Calculated properties

rev-vdW-DF2 gives 8-layer 3R-MoSe2 (AbA BcB CaC AbA BcB CaC AbA BcB) (sites lettered from the bottom, anions in capitals) (remark: not checked against measurements) a mean electrostatic potential at the atomic positions in layer 8 referenced to that in layer 7 (bottom layer counted first) of -63.9 mV.
optB86b-vdW predicts that an 8-layer stack of BN in Ab Bc Ca Ab Bc Ca Ab Bc stacking (sites lettered from the bottom, anions in capitals) (remark: not checked against measurements) has a mean electrostatic potential at the atomic positions in layer 8 referenced to that in layer 7 (bottom layer counted first) of 118.0 mV.
rev-vdW-DF2 gives 8-layer 3R-MoS2 (AbA BcB CaC AbA BcB CaC AbA BcB) (sites lettered from the bottom, anions in capitals) (remark: not checked against measurements) a mean electrostatic potential at the atomic positions in layer 8 referenced to that in layer 7 (bottom layer counted first) of -71.7 mV.
optB86b-vdW predicts that 8-layer 3R-WSe2 (AbA BcB CaC AbA BcB CaC AbA BcB) (sites lettered from the bottom, anions in capitals) (remark: not checked against measurements) has a mean electrostatic potential at the atomic positions in layer 8 referenced to that in layer 7 (bottom layer counted first) of -58.5 mV.